Calculations on a 4-atom Zn cluster on monolayer h-BN (unreacted with the surface) with RPA@PBEsol//r2SCAN+rVV10 (remark: not checked against measurements; its convergence wasn't tested) yield a flat-lying to heaped or upright conversion energy of -0.35 eV.

Calculations on the Σ9(221)[1-10] STGB in CsCl-type RuAl with Co substituted for Al (solute coverage 1.25 atoms/nm²) with PBEsol + Landauer transport (remark: the same calculation in r2SCAN missed its lab check on pure metals' clean boundaries; what a magnetic solute adds depends strongly on the functional; the functionals differ on the solute's moment; may not be converged) yield a RA_doped − RA_clean of 0.189 fΩ m², an area-specific resistance of 1.01 fΩ m², a mean reflection coefficient for electrons of 58.1 % and a G/A (Landauer) of 0.5767 ×10¹⁵ S/m².